1. regular Si atom (as a self-trapping site) near the interface of HfO2/SiO2 on Si(110), 2.4 Å into the amorphous SiO2 from interface 1, the upper (110) face of Si against SiO2, at a site bonded to 4 O, Fermi level at the VBM of Si: r2SCAN (remark: one site in one model; not checked against measurements) formation energy referenced to the neutral as-built site, charge state 0 0.00 eV
2. a regular Si atom (as a self-trapping site) near the interface of SiO2 on Si(001) (model 2), 4.9 Å into the amorphous SiO2 from interface 2, at a site bonded to 4 O, Fermi level at the VBM of Si: r2SCAN (remark: one site in one model; not checked against measurements) formation energy referenced to the neutral as-built site, charge state 0 0.00 eV
3. a regular Si-Si bond near the interface of SiO2 on relaxed Si0.5Ge0.5(001), 0.5 Å into the Si0.5Ge0.5 from interface 1, at a site bonded to 1 Ge + 1 O + 2 Si, Fermi level at the VBM of Si0.5Ge0.5: HSE06 (remark: one site in one model; not checked against measurements) formation energy referenced to the neutral as-built site, charge state 0 0.00 eV